DFT results

At the r2SCAN level, CaRh6Sb3Si in P-6m2, hexagonal shows a crystal density of 9.30 g/cm3, an energy above the convex hull of competing phases of -13 meV per atom, a cohesive energy of 4.99 eV per atom and a DOS at EF of 0.38 per eV per atom.
According to r2SCAN, Si2WZr2 in P4/mbm, tetragonal has a crystal density of 8.24 g/cm3, an energy above the convex hull of competing phases of 27 meV per atom, a cohesive energy of 6.51 eV per atom and a DOS at EF of 0.28 per eV per atom.
According to r2SCAN+rVV10, monoclinic AlNbO4 has a crystal density of 4.36 g/cm3, an energy above the convex hull of competing phases of 6 meV per atom and a cohesive energy of 6.76 eV per atom.
At the r2SCAN+rVV10 level, AlO3Sb in R-3, rhombohedral shows a crystal density of 4.70 g/cm3, an energy above the convex hull of competing phases of 1 meV per atom and a cohesive energy of 5.43 eV per atom.
According to r2SCAN, Al8Fe3 in C2/c, monoclinic has a crystal density of 4.29 g/cm3, an energy above the convex hull of competing phases of 10 meV per atom, a cohesive energy of 4.12 eV per atom and a DOS at EF of 0.24 per eV per atom.
At the r2SCAN level, Ga3Ge in Fm-3m shows a crystal density of 6.38 g/cm3, an energy above the convex hull of competing phases of 270 meV per atom, a cohesive energy of 2.83 eV per atom and a DOS at EF of 0.43 per eV per atom.
At the r2SCAN level, OSc2 in P-3m1, trigonal shows a crystal density of 3.81 g/cm3, an energy above the convex hull of competing phases of 30 meV per atom, a cohesive energy of 5.75 eV per atom and a DOS at EF of 0.41 per eV per atom.
According to r2SCAN, HgSeTl in C2/m, monoclinic has a crystal density of 8.91 g/cm3, an energy above the convex hull of competing phases of 35 meV per atom and a cohesive energy of 1.97 eV per atom.
At the r2SCAN level, PSeTh in P4/nmm, tetragonal shows a crystal density of 8.07 g/cm3, an energy above the convex hull of competing phases of 53 meV per atom, a cohesive energy of 5.59 eV per atom and a DOS at EF of 0.20 per eV per atom.
At the r2SCAN+rVV10 level, C2CoN2S2 in C2/m, monoclinic shows a crystal density of 2.77 g/cm3, an energy above the convex hull of competing phases of 360 meV per atom and a cohesive energy of 5.03 eV per atom. When it is measured, the density is 1.955 g/cm³.
At the r2SCAN level, Tc2TiV in Fm-3m, cubic shows a crystal density of 8.66 g/cm3, an energy above the convex hull of competing phases of 6 meV per atom, a cohesive energy of 5.97 eV per atom and a DOS at EF of 0.71 per eV per atom.
At the r2SCAN level, Al3Cu2Sr in Cmcm, orthorhombic shows a crystal density of 4.47 g/cm3, an energy above the convex hull of competing phases of -7 meV per atom, a cohesive energy of 3.74 eV per atom and a DOS at EF of 0.19 per eV per atom.
According to r2SCAN, ErN2Zr in R-3m, rhombohedral has a crystal density of 9.26 g/cm3, an energy above the convex hull of competing phases of -5 meV per atom and a DOS at EF of 0.23 per eV per atom.
According to r2SCANh, PtSi64 in R-3m has a crystal density of 2.55 g/cm3 and an energy above the convex hull of competing phases of 39 meV per atom.
According to optB86b-vdW, Bi2Se4Sn in R-3m, rhombohedral has a crystal density of 7.11 g/cm3 and an energy above the convex hull of competing phases of -1 meV per atom.
According to r2SCAN, Mg2NPb in P63/mmc, hexagonal has a crystal density of 6.40 g/cm3, an energy above the convex hull of competing phases of 55 meV per atom, a cohesive energy of 3.32 eV per atom and a DOS at EF of 0.33 per eV per atom.
According to r2SCAN+rVV10, GeLa5S4 in I4/m, tetragonal has a crystal density of 5.64 g/cm3, an energy above the convex hull of competing phases of 1 meV per atom, a cohesive energy of 5.96 eV per atom and a DOS at EF of 0.44 per eV per atom.
At the r2SCAN level, ThRu2SiC in Cmcm (no spin) shows a crystal density of 9.97 g/cm3, a cohesive energy of 6.84 eV per atom and a DOS at EF of 0.367 per eV per atom.
At the r2SCAN level, Ni2O6WZn in R3, rhombohedral shows a crystal density of 7.36 g/cm3, an energy above the convex hull of competing phases of 44 meV per atom and a cohesive energy of 5.29 eV per atom.
At the r2SCAN level, beta-CuGaO2 shows a crystal density of 5.76 g/cm3, an energy above the convex hull of competing phases of 174 meV per atom and a cohesive energy of 4.44 eV per atom. In experiments on CuGaO2 (R-3m), the density is 6.034 g/cm³ (X-ray).
According to r2SCAN+U+rVV10, Cu2Mg(PO4)2 in P1 has a crystal density of 4.06 g/cm3 and an energy above the convex hull of competing phases of 0 meV per atom.
At the r2SCAN level, Al2CN2Ti5 in R-3m, rhombohedral shows a crystal density of 4.38 g/cm3, an energy above the convex hull of competing phases of 21 meV per atom, a cohesive energy of 6.00 eV per atom and a DOS at EF of 0.43 per eV per atom.
According to r2SCAN, CuNi5Si3 in P63/mcm, hexagonal has a crystal density of 7.53 g/cm3, an energy above the convex hull of competing phases of 37 meV per atom, a cohesive energy of 5.00 eV per atom and a DOS at EF of 0.39 per eV per atom.
According to r2SCAN+rVV10, Rh2Sb2Sr3 in Pbcm, orthorhombic has a crystal density of 6.43 g/cm3, an energy above the convex hull of competing phases of -17 meV per atom, a cohesive energy of 4.21 eV per atom and a DOS at EF of 0.28 per eV per atom.